{"compound": "Hf2Nb4C3P3", "space_group": "C2/c, no. 15", "method": "DFT (r2SCAN)", "occupied P 3p band center relative to the Fermi level [eV]": -3.94}
{"compound": "Cs3Ag2PuCl9", "space_group": "P-3m1, no. 164", "method": "r²SCAN+U", "occupied Pu 5f band center relative to the Fermi level [eV]": -1.99, "number of electrons in occupied 3p states per Cl atom": 5.5, "occupied Cl 3p band center relative to the Fermi level [eV]": -2.79}
{"compound": "K3Np3SnS8", "space_group": "R-3m, no. 166", "method": "r²SCAN+rVV10", "occupied Sn 5s band center relative to the Fermi level [eV]": -7.12, "number of electrons in occupied 5p states per Sn atom": 1.8, "number of electrons in occupied 3p states per S atom": 4.7, "occupied S 3p band center relative to the Fermi level [eV]": -3.14}
{"compound": "La2BiSe", "space_group": "R-3m, no. 166", "method": "r²SCAN+rVV10", "occupied Bi 6p band center relative to the Fermi level [eV]": -2.25, "number of electrons in occupied 4p states per Se atom": 4.5, "occupied Se 4p band center relative to the Fermi level [eV]": -4.34}
{"compound": "LaPd3Se4", "space_group": "Pm-3n, no. 223", "method": "DFT (r2SCAN)", "occupied Se 4p band center relative to the Fermi level [eV]": -3.67}
{"compound": "LaCoAs2", "space_group": "P4/nmm", "method": "DFT (r2SCAN)", "occupied As 4s band center relative to the Fermi level [eV]": -11.13, "number of electrons in occupied 4p states per As atom": 3.5, "occupied As 4p band center relative to the Fermi level [eV]": -3.42}
{"compound": "LuCo3P2", "space_group": "Pmmn, no. 59", "method": "DFT (r2SCAN)", "occupied P 3p band center relative to the Fermi level [eV]": -5.31}
{"compound": "Y3GaS2", "space_group": "Immm, no. 71", "method": "DFT (r2SCAN)", "occupied S 3p band center relative to the Fermi level [eV]": -4.86}